Computed values

LiNi4Sb [F-43m] was studied in PBEsol+DMFT, where its maximum long-time d-shell magnetic moment in the paramagnetic phase equals 0.144 μ_B, its largest instantaneous d-shell moment m_inst equals 0.998 μ_B and its mass enhancement m*/m equals 1.673.
orthorhombic Hf5Mo intermetallic [Cmmm, orthorhombic] was studied in PBEsol+DMFT, where its maximum long-time d-shell magnetic moment in the paramagnetic phase equals 0.118 μ_B, its largest instantaneous d-shell moment m_inst equals 1.697 μ_B and its mass enhancement m*/m equals 1.022.